Calculated properties

At the r²SCAN+rVV10 level, one Xe atom in densified amorphous SiO2 (at one cell's lowest site, centred 2.41 Å from the nearest atom of the undisturbed glass, closest contact Xe to O 2.92 Å, at rest) (remark: the glass is a bond-switching model) shows a Bader charge of Xe of 0.06 e, a largest displacement of an atom of the glass of 0.51 Å and a strain energy of the glass of 0.54 eV.